[r2SCAN+rVV10] isolated slab of 6 cation layers cleaved from bulk rutile TiO₂ (P42/mnm) along the (110) plane, 2×1 cell, bare, 1 Ba and 1 V_O per 38 Å² cell with Ba substituted for Ti, dopants in the middle layers (remark: not checked against measurements): avg. effective CN of Ba = 10.2, average bond length d_avg at the Ba site = 2.823 angstrom, average Bader charge on the barium atoms = 1.62 e, separation of the closest Ba–V_O pair = 0.36 angstrom, mean bond-vector change far from the dopant atoms = 0.04 angstrom